First-principles data

r2SCAN meta-GGA run on strontium beryllium oxide SrBe3O4 in P-62c, (0001) surface finished: surface energy = 1.0 J/m²
r2SCAN meta-GGA run on Sr-Ni compound Sr6Ni in Pnma finished: net moment = 0.1 μB per atom
r2SCAN meta-GGA run on rubidium barium oxide Rb2Ba2O3 in C2/m finished: shear modulus = 13 GPa, Young's modulus = 35 GPa
r2SCAN meta-GGA run on Sc4Ag2O in I4/mmm (remark: the magnetic order is undecided) finished: net moment = 0.2 μB per atom
r2SCAN meta-GGA run on Fe-Ir compound Fe5Ir3 in Cmmm, (221) surface finished: surface energy = 2.5 J/m²
r²SCAN+rVV10 run on CdGa4Sb4Se in R3m, (11-20) surface finished: ionization potential = 4.9 eV
r2SCAN meta-GGA run on cubic yttrium sesquioxide in Ia-3 finished: bulk modulus = 149 GPa [observed: bulk modulus 150 GPa (cubic)]
PBEsol+DMFT at 600 K with a fixed double counting run on Fe-Ga compound FeGa in Pmna finished: magnetic ions' share of the states at the poorer edge of the gap by DMFT, taken as 0 if there is no gap or a wide band sets it = 0.00 %, mean lasting moment of the Fe atoms by DMFT = 1.56 μB
r²SCAN+rVV10 run on CuAsTe in Pnma finished: net moment = 0.0 μB per atom
r²SCAN+rVV10 run on Al5Sb3Te3 in Pmm2 finished: volume = 31 Å³ per atom
r2SCAN meta-GGA run on zirconium sulfide Zr2S3 in P21/m, no spin finished: density = 4.49 g/cm³, cohesive energy = 5.92 eV/atom, states at Fermi level = 0.309 per eV per atom [observed: Zr2S3 (phase not stated): density 4.29 g/cm³]
r2SCAN meta-GGA run on zinc beryllium oxide ZnBeO2 in Pna21 finished: bulk modulus = 183 GPa
HSE06 with spin-orbit coupling run on silver gallium aluminum sulfide AgGaAl4S8 in P-42m finished: computed band gap = 3.0 eV
r2SCAN meta-GGA run on fluorite-type scandium(II) hydride(111) surface in Fm-3m finished: surface energy = 0.9 J/m²
r2SCAN meta-GGA run on GaSiO3 in P21 finished: volume = 15 Å³ per atom
PBEsol+DMFT at 600 K run on Ni2SiO4 in Fd-3m finished: share of one kind of magnetic ion in the states at the poorer edge of the gap by DMFT = 56 %
r2SCAN meta-GGA run on CaAl2O4 in P21/m finished: density = 3.48 g/cm³, energy above competing phases = 13 meV/atom, cohesive energy = 6.26 eV/atom [observed: CaAl2O4 (orthorhombic): density 2.98 g/cm³ (single crystal)]
r2SCAN meta-GGA run on ScSbTe3 in R3m finished: energy of formation = -0.8 eV per atom
derived from the RPA on the volume (on r²SCAN's orbitals) run on La-Cu-Al compound LaCu4Al in Cmmm finished: density by the RPA = 7.08 g/cm³
r2SCAN meta-GGA run on Sr2ZnTeO6(31-1) surface in C2/m finished: surface energy = 1.1 J/m²
r2SCAN meta-GGA run on kagome-staircase nickel orthovanadate finished: energy of formation = -2.0 eV per atom
r²SCAN+U+rVV10 run on copper iron oxide CuFeO3 in R-3 finished: gain of a spin spiral over the lowest collinear order = 0.0 meV per magnetic atom, share of a twist's cost that competing couplings take away = 0.00 %, angle from collinear of the spiral's nearest spins that turn = 0.00 °, twist of the spin spiral = 0 ° per nm
r2SCAN meta-GGA run on hafnium iron silicide Hf2Fe3Si in P63/mmc finished: volume = 14 Å³ per atom
r2SCAN meta-GGA run on Sc-Co-Al compound ScCoAl in Amm2 finished: density = 4.66 g/cm³, energy above competing phases = 37 meV/atom, cohesive energy = 4.56 eV/atom, states at Fermi level = 0.58 per eV per atom